Computed values

Pb₅SSe₄ (I4/m) by PET-OMat-S (machine-learned potential) => E_form -0.56 eV atom⁻¹
Mo₆RhPb (Pm3̄) by DFT (LDA) => density of electronic states g(E) within roughly 0.4 eV on either side of the Fermi level 0.855 states/eV per atom
YCuSi (P4/nmm), Pb substituting for Si, 1 in 8 by PET-MAD-S 1.6 (machine-learned potential) => substitution energy E_sub 0.82 eV
LaCaAu₂Ga₂ (C2/m) by DFT (r2SCAN) => V/N 22.7 Å^3/atom
Ni2In3 (P-3m1), Sc substituting for Ni, 16.7% Sc by r²SCAN+SOC => density of electronic states g(E) within roughly 0.4 eV on either side of the Fermi level 0.411 states/eV per atom
SrRh6SiAs3 (P-6m2), neutral As vacancy, 33-atom cell, from the pure elements by DFT-PBEsol => formation energy E_f 2.88 eV
WMoS2Te2, neutral S vacancy (next to 2 Mo and 1 W) in a sheet, 36-atom cell, from the pure elements by DFT (LDA) (remark: doubtful: it includes the strain energy of another functional's geometry) => formation energy E_f 3.95 eV
Mg₂AgInSe₄ (I4̄2m), Au on the Mg site (AuMg), 6.25% Au by PBEsol+D3 (remark: doubtful: the moment doesn't fit the electron count, so bands are partly filled on this k-mesh) => M_tot per cell 0.735 μ_B, highest spin magnetic moment among all atomic sites 0.154 μ_B
Mo₄SSe₂Te₅ (Cm), neutral Mo vacancy (VMo) (site 3 of 4), 24-atom cell, from the pure elements by SCAN (remark: doubtful: it includes the strain energy of another functional's geometry) => formation energy E_f 3.49 eV
AlB2-type YB2 (P6/mmm), Cl substituting for B, 1 in 16 by SevenNet-l3i5 (machine-learned potential) => substitution energy E_sub 0.29 eV
La3HfBi5 (P63/mcm), Nb substituting for Hf, 1 in 4 by DFT-PBEsol => substitution energy E_sub 0.96 eV
TaRuCoZn (F4̄3m), (110) facet, 4.2 Å film by DFT (r2SCAN) => work function Φ 4.73 eV
PbCdOCl₂ (P2₁/c), (010) facet, 18.1 Å film by DFT-PBEsol => calculated min. direct gap 3.276 eV
Ba₂SiO₂S₂ (P2₁/m), (010) facet, 6.1 Å film by MS-PBEl (remark: doubtful: it includes the strain energy of another functional's geometry) => γ_surf 0.33 J/m²
Sr₄Te₃ (R3̄m), (112̄0) facet, 11.5 Å film by DFT-PBEsol => γ_surf 0.57 J/m²
AgSn2Sb (R-3m) by hybrid DFT (HSE06) => density of electronic states g(E) within roughly 0.2 eV on either side of the Fermi level 0.355 states/eV per atom, mean Fermi speed 11.11 10⁵ m/s
Hf₂N₂Se (Immm) by DFT-PBEsol => bulk modulus 134 GPa
Ta4SeS (Imma) by vdW-DF-cx => density of electronic states g(E) within roughly 0.4 eV on either side of the Fermi level 0.565 states/eV per atom
ScAl₂Si (I4̄m2), (100) facet, 9.7 Å film by r²SCAN+D3(BJ) => γ_surf 1.59 J/m²
Nb5Ru3 (P4/mmm) by r²SCAN-L => density of electronic states g(E) within roughly 0.2 eV on either side of the Fermi level 1.169 states/eV per atom
PdPtGe (P63mc), neutral Pt interstitial, 36-atom cell, from the pure elements by N12 (remark: doubtful: it includes the strain energy of another functional's geometry) => formation energy E_f 1.43 eV
HfGe, (001) thin film, about 10 Å thick, with Pb for the outermost Ge by DFT-PBEsol => density of electronic states g(E) within roughly 0.2 eV on either side of the Fermi level 0.626 states/eV per atom
famatinite-type Cu₃SbSe₄, Pd on the Sb site (PdSb), 1 in 4 by DFT (LDA) => density of electronic states g(E) within roughly 0.4 eV on either side of the Fermi level 0.466 states/eV per atom
In₃AlAs₂Sb₂ (P3m1), (112̄0) facet, 4.4 Å film by DFT-PBEsol => γ_surf 0.36 J/m²
PuSb₂ (Cmce) by DFT (r2SCAN) => density of electronic states g(E) within roughly 0.4 eV on either side of the Fermi level 0.955 states/eV per atom, spin polarization P close to the Fermi level 65.19 %, highest spin magnetic moment among all atomic sites 5.020 μ_B
Cd2ZnS2Te (Imm2), (100) surface, 4.1 Å film by DFT-PBEsol => E_vac − E_CBM 3.57 eV
Ag₄Ga₄Se₃S₅ (P1) by SevenNet-0 (machine-learned potential) => E_form -0.49 eV atom⁻¹
Ra₂Sn (Fm3̄m), (111) facet, 4.9 Å film by PET-MAD-S 1.6 (machine-learned potential) => γ_surf 0.29 J/m²
Mg3Hf2ZrNi3 (Amm2) by r²SCAN+rVV10 => density of electronic states g(E) within roughly 0.4 eV on either side of the Fermi level 0.768 states/eV per atom, mixing enthalpy with respect to P6̄2m MgZrNi and P6̄2m MgHfNi 0.151 meV per atom
AuCu₅Sn₆ (R3̄), (112̄0) facet, 3.6 Å film by DFT (r2SCAN) => calculated E_gap 0.00 eV
Ti₃CrC₄ (R3̄m), neutral Ti vacancy (VTi) (site 2 of 2), 32-atom cell by r²SCAN+rVV10 => density of electronic states g(E) within roughly 0.4 eV on either side of the Fermi level 0.351 states/eV per atom, spin polarization P close to the Fermi level 30.39 %, M_tot per cell 5.664 μ_B, highest spin magnetic moment among all atomic sites 1.753 μ_B
Ca₁₀PbSb₅ (C2/m), close pair by DFT-PBEsol (remark: doubtful: the average over energy may be far from the value at the Fermi level itself, and can even change the other way) => density of electronic states g(E) within roughly 0.4 eV on either side of the Fermi level 0.325 states/eV per atom